[DFT (PBEsol)] Zn/Zr co-substituted wurtzite GaN with cation-site fractions of 8.33% Zn and 8.33% Zr, cell and ions relaxed to zero stress, single Ga40Zn4Zr4N48 SQS cell (remark: not checked against measurements): unit-cell parameter a = 3.227 Å, c-axis length = 5.202 Å
[r2SCAN+rVV10] wurtzite Al0.75Sc0.25N with silicon substituted on 6.25% of cation sites and a compensating cation-vacancy concentration of 2.08% of cation sites, (0001) film, equibiaxial strain +2%, one SQS realization, cell contents Al32Sc12Si3N48 (remark: not checked against measurements): unit-cell parameter a = 3.277 Å, c-axis length = 4.887 Å
[DFT (PBEsol)] rutile-type TiO2 with 2 substitutional Al on the Ti sublattice and 1 vacancy on the O sublattice per 8-formula-unit cell, epitaxial (100) film at a biaxial strain of +1%, most stable of the arrangements tested, P1 structure, in the ideal rutile frame (remark: not checked against measurements): cell parameter a = 4.496 Å, length of lattice vector b = 4.594 Å, cell length c = 2.978 Å, volume per formula unit = 30.74 Å^3, maximum angular distortion of the unit cell from 90° = 2.0 °
[DFT (r2SCAN)] a random zinc-blende In0.5Al0.5P alloy: a-axis lattice parameter = 5.685 Å, mean first-neighbor Al-P distance = 2.388 Å, mean first-neighbor In-P distance = 2.541 Å